First-principles data

1T-VSe2, Ga as a dilute alloying solute
functional: r2SCAN+rVV10
remark: it replaces V; with a chemical potential of -2.55 eV for the replaced atom
heat of solution from its element: -0.58 eV

tetragonal GeO2, Al_{Ge}-V_{O} associate
functional: DFT-r2SCAN
transition level above valence band (+1/-1): 1.95 eV

Sr2TiO(PO4)2 [Cc], interstitial Sr
functional: r2SCAN with HSE06 band edges
remark: further charges may be stable
transition level above valence band (+2/+1): 3.15 eV
transition level below conduction band (+2/+1): 1.38 eV

Lu0.5Ho1.5Ge2O7 [P41212], random substitutional alloy
functional: DFT-r2SCAN
volume: 12.8 Å³/atom

BaMnP2O7 [P-1], (001) facet, terminated by BaO over PO2, from the bulk band edges
functional: r2SCAN+U
ionization potential: 5.35 eV

Lu2O3 [Ia-3]
functional: r2SCAN with HSE06 band edges
p type limit above valence band: 0.39 eV
n type limit below conduction band: -0.25 eV

FeCoGa [I4mm], (001) facet, terminated by a half-occupied layer of Ga over Fe and, on the other side, terminated by a half-occupied layer of Ga over Co
functional: DFT-r2SCAN
mean surface energy: 1.82 J/m²
mean tensile surface stress averaged over directions: 1.9 N/m

AgHg2BS4 [Pmn21], S_{Hg} center
functional: r2SCAN with HSE06 band edges
remark: further charges may be stable
zero phonon line (electron capture at charge +1): 0.92 eV
relaxation energy (electron capture at charge +1): 0.52 eV
mean phonon energy (electron capture at charge +1): 28 meV
classical barrier to nonradiative capture (electron capture at charge +1): 0.08 eV

WNi4P16 [C2/c], (10-1) facet, terminated by P over Ni and 3 P
functional: DFT-r2SCAN
outer atoms move out from slab middle (P): -0.16 Å

SmCoSi2 [Cmcm], (010) facet, terminated by Si over Sm
functional: DFT-r2SCAN
work function: 4.57 eV

FeAl2 [Fddd], (010) facet, terminated by Al over Fe
functional: DFT-r2SCAN
outer atoms move out from slab middle (Al): 0.00 Å

Ce2Mo2C3 [C2/m], (31-1) facet, terminated by Mo over Ce2C3
functional: DFT-r2SCAN
tensile surface stress averaged over directions: 1.5 N/m